Calculated properties

Calculations on an In atom (bonded to 6 O; 3.02 Å from the defect) at interstitial H (charge -1; as H on metal; nearest metals Ga at 1.6 Å, Zn at 2.0 Å, Ga at 2.8 Å, In at 3.0 Å and Ga at 3.3 Å) in InGaZnO4 in the amorphous phase with r²SCAN (remark: not checked against measurements; a learned potential made the glass; usually not the lowest form at this charge; includes a lasting rearrangement of the glass; without the cell's charged background, about 0.2 eV higher per unit of positive charge; with the core hole its sign may differ) yield an initial-state In 1s core-level shift (CLS) from the mean In binding energy in the defect-free film of 0.05 eV and an initial-state In 1s core-level binding energy shift relative to the same atom in the defect-free structure of 0.19 eV.